{"formula": "(100) VNa3O4 surface", "sg": "No. 121", "case": "5.0 Å film", "xc": "PET-OMAD-S+D3(BJ) (machine-learned potential)", "surface energy per unit area [J/m2]": 0.97}
{"formula": "(10-11) t-Te surface", "case": "9.6 Å film", "xc": "WC", "remark": "doubtful: it includes the strain energy of another functional's geometry", "surface energy per unit area [J/m2]": 0.24}
{"formula": "(001) V2Cl surface", "sg": "No. 21", "case": "17.2 Å film", "xc": "PET-OMAD-S (machine-learned potential)", "surface energy per unit area [J/m2]": 3.98}
{"formula": "(110) NaTl-type AlLi surface", "case": "15.7 Å film", "xc": "GGA-PBE", "surface energy per unit area [J/m2]": 0.73}
{"formula": "BaTaS3", "sg": "P63/mmc", "case": "(10-10) surface, 5.9 Å film", "xc": "r²SCAN", "remark": "doubtful: it includes the strain energy of another functional's geometry", "surface energy per unit area [J/m2]": 0.31}
{"formula": "(0001) β-Si3N4 surface", "case": "7.3 Å film", "measured": "Si3N4 (phase not stated): mean surface energy 1.8 J/m² (clean powder)", "xc": "LDA", "remark": "doubtful: it includes the strain energy of another functional's geometry", "surface energy per unit area [J/m2]": 3.07}
{"formula": "ScNbC2", "sg": "R-3m", "case": "(11-20) surface, 6.4 Å film", "xc": "rev-vdW-DF2", "remark": "doubtful: it includes the strain energy of another functional's geometry", "surface energy per unit area [J/m2]": 3.12}
{"formula": "(010) BaSb2 surface", "sg": "No. 12", "case": "7.7 Å film", "xc": "GGA-PBE", "surface energy per unit area [J/m2]": 0.31}
{"formula": "Al2CS", "sg": "R3m", "case": "(11-20) surface, 6.9 Å film", "xc": "PBE+D2", "remark": "doubtful: it includes the strain energy of another functional's geometry", "surface energy per unit area [J/m2]": 1.43}
{"formula": "Ag2O3", "sg": "Fdd2", "case": "(010) surface, 12.9 Å film", "xc": "PBE+D3", "remark": "doubtful: it includes the strain energy of another functional's geometry", "surface energy per unit area [J/m2]": 1.32}
{"formula": "(100) Ag2KSbTe4 surface", "sg": "No. 121", "case": "14.6 Å film", "xc": "SevenNet-l3i5 (machine-learned potential)", "surface energy per unit area [J/m2]": 0.12}
{"formula": "TiSiC2", "sg": "P63mc", "case": "(11-20) surface, 4.8 Å film", "xc": "GGA-PBE", "surface energy per unit area [J/m2]": 1.95}
{"formula": "(110) Ag3Br2I surface", "sg": "No. 139", "case": "11.6 Å film", "xc": "GGA-PBEsol", "surface energy per unit area [J/m2]": 0.15}
{"formula": "(11-20) MoSiC2 surface", "sg": "No. 156", "case": "4.6 Å film", "xc": "r²SCAN+rVV10", "remark": "doubtful: it includes the strain energy of another functional's geometry", "surface energy per unit area [J/m2]": 2.26}
{"formula": "(110) Zn2PdAu surface", "sg": "No. 225", "case": "6.6 Å film", "xc": "GGA-PBE", "surface energy per unit area [J/m2]": 0.90}
{"formula": "(11-20) SnSe2 surface", "sg": "No. 180", "case": "10.0 Å film", "xc": "PBE+D3", "remark": "doubtful: it includes the strain energy of another functional's geometry", "surface energy per unit area [J/m2]": 0.29}
{"formula": "(100) beta-tin-type InSb surface", "sg": "No. 119", "case": "5.8 Å film", "xc": "LDA", "remark": "doubtful: it includes the strain energy of another functional's geometry", "surface energy per unit area [J/m2]": 0.37}
{"formula": "(001) Cr2WSi6 surface", "sg": "No. 21", "case": "12.8 Å film", "xc": "GGA-PBEsol", "remark": "doubtful", "surface energy per unit area [J/m2]": 2.14}
{"formula": "rutile TiO2", "sg": "P42/mnm", "case": "(110) surface, 6.4 Å film", "measured": "TiO2 (rutile, P42/mnm): mean surface energy 2.2 J/m² (anhydrous surface)", "xc": "rVV10", "remark": "doubtful: it includes the strain energy of another functional's geometry", "surface energy per unit area [J/m2]": 0.61}
{"formula": "(110) zinc-blende GaAs surface", "sg": "No. 216", "case": "12.2 Å film", "measured": "surface energy 0.86 J/m² (zinc-blende, (110) face)", "xc": "revPBE+D3", "remark": "doubtful: it includes the strain energy of another functional's geometry", "surface energy per unit area [J/m2]": 0.84}
{"formula": "rutile WO2", "sg": "P42/mnm", "case": "(100) surface, 15.0 Å film", "xc": "AM05", "surface energy per unit area [J/m2]": 1.63}
{"formula": "(100) α-WSi2 surface", "case": "6.5 Å film", "xc": "WC", "remark": "doubtful: it includes the strain energy of another functional's geometry", "surface energy per unit area [J/m2]": 2.93}
{"formula": "(11-20) wurtzite MgTe surface", "case": "11.4 Å film", "xc": "LDA", "remark": "doubtful: it includes the strain energy of another functional's geometry", "surface energy per unit area [J/m2]": 0.39}
{"formula": "(110) NbTiHfN3 surface", "sg": "No. 107", "case": "4.4 Å film", "xc": "RPBE", "remark": "doubtful: it includes the strain energy of another functional's geometry", "surface energy per unit area [J/m2]": 1.05}
{"formula": "(001) rutile HfO2 surface", "sg": "No. 136", "case": "19.4 Å film", "xc": "GGA-PBE", "surface energy per unit area [J/m2]": 1.73}
{"formula": "(11-20) Si2CGe surface", "sg": "No. 156", "case": "6.9 Å film", "xc": "PBE+D3(BJ)", "remark": "doubtful: it includes the strain energy of another functional's geometry", "surface energy per unit area [J/m2]": 0.60}
{"formula": "(010) ordered Zr0.5Hf0.5Si surface", "sg": "No. 11", "case": "3.8 Å film", "xc": "GGA-PBEsol", "surface energy per unit area [J/m2]": 2.15}
{"formula": "(001) Sn4Pt surface", "sg": "No. 68", "case": "6.4 Å film", "xc": "GGA-PBEsol", "surface energy per unit area [J/m2]": 0.77}
{"formula": "ZrN", "sg": "P63/mmc", "case": "(10-10) surface, 5.5 Å film", "xc": "GGA-PBEsol", "surface energy per unit area [J/m2]": 1.67}
{"formula": "(11-20) GdRbS2 surface", "sg": "No. 166", "case": "4.1 Å film", "xc": "GGA-PBEsol", "surface energy per unit area [J/m2]": 0.52}
{"formula": "(100) PbS2 surface", "sg": "No. 140", "case": "6.1 Å film", "xc": "GGA-PBE", "remark": "doubtful: it includes the strain energy of another functional's geometry", "surface energy per unit area [J/m2]": 0.33}
{"formula": "(11-20) BiTlS2 surface", "sg": "No. 166", "case": "8.3 Å film", "xc": "MACE-MPA-0 (machine-learned potential)", "surface energy per unit area [J/m2]": 0.24}